Computed values

Crystal	Space group	System	Theory	Remark	Result
SrCaPdNiAs₄	#1	+0.5% uniaxial strain along [100]	r2SCAN	-	lattice constant a 6.325 Å; lattice constant b 6.281 Å; lattice constant c 8.547 Å; density 5.998 g/cm³; mean distance to the nearest neighbour 2.611 Å; shortest distance from Ca to its first shell of neighbours 3.122 Å
BaSrAg₂BiSb	#44	-	SevenNet-0 (machine-learned potential)	-	lowest optical phonon at the zone centre (negative if imaginary) 30.82 cm⁻¹
Nb₆FeBi₂	#189	-	HSE06	-	formation energy 0.20 eV/atom
As₂TeSeBr₂	#6	-	AFQMC	-	cohesive energy 2.527 eV/atom
HfTiMo2O10	P-1	+1.6% uniaxial strain along [001]	r2SCAN	-	lattice constant a 5.593 Å; lattice constant b 5.761 Å; lattice constant c 7.651 Å; density 4.451 g/cm³; mean distance to the nearest neighbour 1.801 Å; shortest distance from Hf to its first shell of neighbours 2.029 Å
Pd₂AgCu₂In	#187	on the lattice of Ni2AgCu2In	r2SCAN	-	mean distance to the nearest neighbour 2.512 Å; mean distance from the Pd site to its 14 nearest neighbours 2.765 Å
Hf₄Ag₃PdCu₄	#65	-	PET-MAD-S 1.6 (machine-learned potential)	-	bulk modulus 127 GPa
Sr₂LaMn₂O₇	#107	no spin	rSCAN	doubtful: it includes the strain energy of another functional's geometry	energy relative to the ferromagnetic start 1936 meV per Mn atom